First-principles data

TbFeO3 in Pnma by r2SCAN+U -> phonon free energy Fph(50 K) 61 meV per atom, phonon free energy Fph(100 K) 59 meV per atom, phonon free energy Fph(200 K) 50 meV per atom, phonon free energy Fph(298 K) 33 meV per atom, phonon free energy Fph(600 K) -57 meV per atom, phonon free energy Fph(1000 K) -232 meV per atom
Cu₃Mg(OH)₆Cl₂ in P3̄m1 by r2SCAN+rVV10 -> phonon free energy Fph(50 K) 145 meV per atom, phonon free energy Fph(100 K) 143 meV per atom, phonon free energy Fph(200 K) 135 meV per atom, phonon free energy Fph(298 K) 122 meV per atom, phonon free energy Fph(600 K) 50 meV per atom, phonon free energy Fph(1000 K) -92 meV per atom
Sr₃AlP₃ in Cmce by r2SCAN+rVV10 -> phonon free energy Fph(50 K) 35 meV per atom, phonon free energy Fph(100 K) 31 meV per atom, phonon free energy Fph(200 K) 13 meV per atom, phonon free energy Fph(298 K) -16 meV per atom, phonon free energy Fph(600 K) -146 meV per atom, phonon free energy Fph(1000 K) -377 meV per atom
CrB₆H₁₆ in P1̄ by r2SCAN+rVV10 -> phonon free energy Fph(50 K) 206 meV per atom, phonon free energy Fph(100 K) 205 meV per atom, phonon free energy Fph(200 K) 201 meV per atom, phonon free energy Fph(298 K) 194 meV per atom, phonon free energy Fph(600 K) 153 meV per atom, phonon free energy Fph(1000 K) 63 meV per atom
Tl₂Mg(SeO₄)₂·6H₂O in P2₁/c by r²SCAN -> phonon free energy Fph(50 K) 162 meV per atom, phonon free energy Fph(100 K) 160 meV per atom, phonon free energy Fph(200 K) 149 meV per atom, phonon free energy Fph(298 K) 133 meV per atom, phonon free energy Fph(600 K) 55 meV per atom, phonon free energy Fph(1000 K) -91 meV per atom
Ca₃MoO₆ in P2₁/c by r²SCAN -> phonon free energy Fph(50 K) 62 meV per atom, phonon free energy Fph(100 K) 61 meV per atom, phonon free energy Fph(200 K) 51 meV per atom, phonon free energy Fph(298 K) 34 meV per atom, phonon free energy Fph(600 K) -55 meV per atom, phonon free energy Fph(1000 K) -230 meV per atom
Zn₃CoAl₈O₁₆ in P4̄m2 by r2SCAN+U -> phonon free energy Fph(50 K) 84 meV per atom, phonon free energy Fph(100 K) 84 meV per atom, phonon free energy Fph(200 K) 79 meV per atom, phonon free energy Fph(298 K) 69 meV per atom, phonon free energy Fph(600 K) 5 meV per atom, phonon free energy Fph(1000 K) -133 meV per atom
CuInAl₄S₈ in R3m by r²SCAN -> phonon free energy Fph(50 K) 47 meV per atom, phonon free energy Fph(100 K) 45 meV per atom, phonon free energy Fph(200 K) 33 meV per atom, phonon free energy Fph(298 K) 12 meV per atom, phonon free energy Fph(600 K) -92 meV per atom, phonon free energy Fph(1000 K) -289 meV per atom